r2SCAN with a full core hole run on amorphous GaZnO_x (Ga/Zn = 5/1), O atom (of a hydroxyl; neighbours Ga at 1.92 Å (which has 4 O), Ga at 1.95 Å (5 O); H at 0.993 Å; 0.99 Å from the defect) at interstitial H (charge +1; as a hydroxyl; nearest metals Ga at 2.3 Å, Ga at 2.4 Å, Ga at 2.7 Å, Ga at 2.9 Å and Ga at 3.0 Å) (remark: such values missed their lab check; a learned potential made the glass) finished: E_onset(with defect) − E_onset(without defect) for the same atom's O K-edge absorption = 1.70 eV, centre-of-gravity shift of the O K-edge absorption spectrum with respect to the same atom in the defect-free cell = 1.01 eV
DD-r2SCAN run on alpha-quartz SiO2 (P3221), Mg on Si's site next to interstitial Li, net spin 1 μB at charge 0 and 0 μB at charge -1 (remark: such values missed their lab check) finished: vertical emission energy for radiative capture of an electron by the defect in charge state 0 = 5.09 eV, vertical absorption energy for exciting an electron from the defect at charge -1 to the conduction band = 8.25 eV, vertical emission energy for radiative capture of a hole by the defect in charge state -1 = 2.33 eV, vertical optical ionization energy, hole to the valence band, initial charge state 0 = 5.49 eV
RPBE run on a single Ti adatom on W(110) under 3% of biaxial compression (remark: the same calculation in r2SCAN+rVV10 missed its lab check on metal adatoms) finished: Eb of the adatom relative to the free atom (negative = bound) = -4.891 eV
rev-vdW-DF2 run on H–Si(110) (one H on each surface Si), ordered monolayer of the alkyne C20H38 (Si-H* + R-C≡CH → Si-CH=CHR*, R = octadecyl), molecular coverage 4.79 nm⁻², 2 per periodic cell (remark: this kind of calculation missed its lab check; such changes were mostly too negative) finished: change in work function after coating, taken as the vacuum-level step with band bending neglected = -0.97 eV
rev-vdW-DF2 run on pristine (110) face of RuO2, ordered monolayer of the alcohol C12H26O (R-OH → RO* + H*, R = dodecyl, H* on a surface anion) (remark: this kind of calculation missed its lab check; r2SCAN+rVV10's magnetism here may be an artefact; at one density or more, protons moved, so the layer isn't quite the equation's product; at one density or more, without spin, though the layer may be magnetic) finished: energetically most favorable coverage on a per-molecule basis (out of 2.55, 3.4 and 5.1) = 2.55 molecules/nm²
r²SCAN run on amorphous InGaZnO_x (In/Ga/Zn molar ratio 1/4/1), Ga atom (bonded to 4 O; 3.92 Å from the defect) at an O vacancy holding one H (charge +1; as H on metal; the missing O was bonded to 3 Ga; nearest metals Ga at 1.8 Å, Ga at 2.0 Å, Ga at 2.5 Å, Ga at 3.4 Å and In at 3.6 Å) (remark: not checked against measurements; a learned potential made the glass; without the cell's charged background, about 0.2 eV higher per unit of positive charge; with the core hole its sign may differ) finished: initial-state Ga 1s core-level binding energy shift relative to the Ga average in the defect-free film = 0.33 eV, initial-state Ga 1s core-level shift (CLS) from the same atom's binding energy in the pristine structure = 0.22 eV
HSE06 ΔSCF on r2SCAN+rVV10 geometries run on pristine rutile TiO2(110), In atom (in C2H6In; bonded to 2 C, and to 2 O of the surface) of the adsorbed product of the step InMe3 → InMe2* + Me*, coverage 0.87 × 10¹⁴ cm⁻² (remark: not checked against measurements; the product may have lower forms) finished: ΔCEBE(In 3d5/2) relative to In bonded to 3 C in gas-phase InMe3 = 0.14 eV
a mean-field microkinetic model on optB88-vdW//rev-vdW-DF2 (worse than guessing on published processes) run on thermal ALD of Mo5Si3 on Si-terminated Mo5Si3(110) from MoBr4, then Si2Cl6, then H2, doses: 10 Pa for 2 s then 100 Pa for 10 s then 100 Pa for 10 s, with 5 s purges (remark: this model missed its lab check; growth from the precursor alone may be false; some by-products' volatility is assumed; self-limited growth, off the film's composition; the outcome rests on a by-product's vapour pressure, which is very unsure) finished: net GPC (Mo, 400 °C) = 0.26 atoms/nm², net GPC (Si, 400 °C) = 0.00 atoms/nm²
r2SCAN+rVV10 run on ZrO2:(Mg,Ta) in the polar Pca2₁ phase, on 6.25% and 12.5% of cation sites respectively, fully relaxed at zero stress, one Zr26Ta4Mg2O64 special quasirandom structure, uniform switching path that exchanges the polar and spacer layers finished: average relative displacement of anions and cations on polarization reversal = 0.550 Å, Z* of an anion averaged over its travel = -1.98 e
r2SCAN+rVV10 run on wurtzite-type ZnO with cadmium substituted on 8.33% of the cation sites, (0001) film, biaxial strain ε = -1%, one quasi-random cation arrangement in a Zn44Cd4O48 cell finished: mass density ρ = 5.948 g/cm^3, effective polar phonon frequency perpendicular to the c axis = 403 1/cm, effective polar phonon frequency along c = 390 1/cm
GGA-PBEsol run on perovskite SrZrO3 with 1 Al for Zr and 1 Nb for Zr in 8 formula units, lowest arrangement found, stress-free, space group P-1 (remark: not checked against measurements) finished: wavenumber of the lowest-lying optic mode at the Brillouin-zone centre (40-atom cell, no LO–TO splitting) = 32 1/cm, highest zone-centre optical phonon frequency in the 40-atom cell without LO-TO splitting = 806 1/cm
PBE0-D3(BJ)/SMD//B3LYP-D4 run on aqueous acid hydrolysis of the Si-H bond of SiH2(SiH3)-H, a cluster model of silicon, with H3O⁺, extra explicit H2O: 3, etchant: 1 mol/L, pathway: direct, no adduct (remark: this method missed its lab check; a structure keeps a stray imaginary mode; probably too high, as the hydronium must stay beside the bond) finished: product-complex free energy at 25 °C, referenced to the free reactants = 2.0 kJ mol⁻¹
RPBE//rev-vdW-DF2 run on AlI2(ads) → AlI(ads) + I(ads) on Al-terminated Ni2Al3(10-11) (remark: this method puts whole depositions too far uphill) finished: reaction energy at infinite separation of the adsorbed species = -0.72 eV
harmonic transition-state theory on RPBE//rev-vdW-DF2 run on the reaction H2O* → OH* + H* on Mo(110) precovered with 2.3 (EtCp) per nm², 1.75 nm² cell (remark: the reactant is unbound in this method, so this means little) finished: log10 of the rate constant of the forward reaction in s⁻¹ at 200 °C = 10.7, log10 of the rate constant of the forward reaction in s⁻¹ at 300 °C = 11.1, log10 of the rate constant of the forward reaction in s⁻¹ at 400 °C = 11.4
ωB97M-V/SMD//B3LYP-D4 run on second transition state (TS2) for breaking the Si-N bond of the Si3N4 model cluster Si(OH)3-NHSiH3 with H3PO4 in water, no further explicit waters, etchant at 1 mol/L, associative path; at this point: Si-N breaks finished: bond order (Wiberg) of the Si–N linkage to the departing fragment = 0.10, IAO-derived charge of the silicon center = 1.94 e, partial charge on the leaving nitrogen from intrinsic atomic orbital analysis = -1.01 e
r²SCAN run on hexagonal La2O3 (P-3m1), interstitial H, charge -1, D3d symmetry, atom: the defect's H, with 6 O and 6 La as neighbours finished: Einstein frequency along the stiffest axis (all other atoms fixed) = 969 1/cm, Einstein-oscillator wavenumber ν̃_E for one atom vibrating along its second-stiffest axis in an otherwise rigid lattice = 963 1/cm, ν̃_E (softest axis, all other atoms fixed) = 686 1/cm